Calculated properties

- CoMnO2(BO3) in C2: r²SCAN+U formation energy -1.86 eV/atom
- rhombohedral Ti₂W₁₀Re₃Mn in No. 166: r²SCAN elastic shear modulus 140 GPa, Young's modulus of elasticity 361 GPa
- cubic Zn₃InGaN₄ in No. 215: r²SCAN density ρ 6.24 g/cc, decomposition energy (negative if stable) 290 meV per atom, crystal binding energy relative to isolated atoms 3.09 eV/atom, electronic density of states at the Fermi level N(E_F) 0.00 per eV per atom
- tetragonal KScO₂ in No. 122: HSE06 calculated minimum direct band gap 5.28 eV
- MgSn(AsO4)2 in C2/m: AFQMC on the volume (with the RPA's size correction) bulk modulus from auxiliary-field quantum Monte Carlo 70 GPa, AFQMC equilibrium volume 12.17 A^3/atom, AFQMC volume correction -0.7 %
- orthorhombic strontium peroxide (SrO₂) in No. 71: r²SCAN calculated band-gap energy 2.74 eV
- rhombohedral AlCrO₂(112̄0) surface in No. 166: r²SCAN specific surface energy 1.58 J m-2
- orthorhombic TbInSiO₅ in No. 61: r²SCAN density ρ 6.49 g/cc, decomposition energy (negative if stable) 22 meV per atom
- triclinic LaWO₅ in No. 2: r²SCAN+rVV10 calculated minimum direct band gap 3.30 eV
- Lu6HgSnO12 in R3: HSE06 calculated band-gap energy 3.93 eV
- monoclinic Ni₇Fe₂₂O₄₀ in No. 3: r²SCAN+U cell volume per atom 10.6 A^3/atom
- tetragonal Ag₅Au₃Te₄ in No. 80: r²SCAN+rVV10 net magnetic moment μ 0.00 μ_B/atom
- orthorhombic chromium(VI) oxide (CrO₃) in No. 40: r²SCAN+rVV10 net magnetic moment μ 0.00 μ_B/atom
- tetragonal copper manganese arsenide: r²SCAN+rVV10 elastic shear modulus 38 GPa, Young's modulus of elasticity 99 GPa
- orthorhombic LiGdHfO₄ in No. 62: r²SCAN+rVV10 formation energy -3.50 eV/atom
- orthorhombic TaNb₃Be₄B₄(1 0 0) surface in No. 25: r²SCAN specific surface energy 3.90 J m-2